crystal  system  method  remark  result
reorganized amorphous SiO₂ surface with F after removal of 0.7 O/nm² and addition of 2 F in place of each  1.45 nm^2 surface supercell  r²SCAN+rVV10  one patch of a glass that a learned potential made  ⟨q_Bader⟩, added F, CN_Si = 1 -0.86 e; d_F-Si (avg.), added F bound to 1 Si 1.570 Å
a rearranged form of amorphous HfO2 with F, after adsorbing 1.7 HF per nm²  1.20 nm² cell  r²SCAN+rVV10  a rebuilt layer, which a real surface needn't reach; one patch of a glass that a learned potential made  Bader charge averaged over added fluorine atoms that each bind 2 Hf and sit over 0.6 Å below one or more of those -0.76 e; ⟨d(F–Hf)⟩ for added F with 2-fold Hf coordination and at least one bonded Hf more than 0.6 Å above it 2.114 Å
(101̄0)-oriented β-Si₃N₄ with HF adsorbed on its bare surface to an areal density of 3.0 nm⁻²  1.32 nm^2 surface supercell  r²SCAN+rVV10  a rebuilt layer, which a real surface needn't reach  ⟨q_Bader⟩, added H, CN_N = 1 0.44 e; d_H-N (avg.), added H bound to 1 N 1.016 Å